HSE06-D3(BJ)//r²SCAN+rVV10 predicts that the reaction Si-H* + GeBr4 → Si-GeBr3* + HBr (ligand exchange on a hydrogen-ended surface) on Si(100)-(2×1), with one H on each dimer atom (1.18 nm² cell) (remark: not checked against measurements) has an E_ads before reaction (negative = bound) of -0.62 eV, an energy of reaction ΔEr (reactants and products both separated) of -0.49 eV, an energy of reaction with all products still adsorbed, relative to the isolated reactants of -0.72 eV and a ΔE_des (gaseous product) of 0.23 eV.
r²SCAN+rVV10 gives the etch step (*O)3Si(NH2) + H2O(g) → (*O)2Si(NH2)(OH) + *OH (H2O breaking the Si-O back bond) on NH2-terminated α-cristobalite SiO2(101) at 4.9 NH2 nm⁻² (computational cell spanning 1.63 nm² in the surface plane) (remark: not checked against measurements; the surface is metastable, as it has a lower form) an E_ads of the reactant (negative if bound) of -0.55 eV and a reaction energy ΔEr (product relative to isolated reactants) of -0.16 eV.
RPBE//r²SCAN+rVV10 predicts that the etch step (*Ge)(*GeH)2Ge• + HCl(g) → (*Ge)(*GeH)2GeCl + H(g) (the dangling bond taking Cl from HCl) on H-terminated Ge(110) with one H per top-layer Ge atom (simulation cell with a 1.36 nm² cross-section parallel to the surface) (remark: not checked against measurements) has a reactant adsorption energy before reaction (negative means binding) of 0.00 eV and a reaction energy at infinite separation of both reactants and products of 1.13 eV.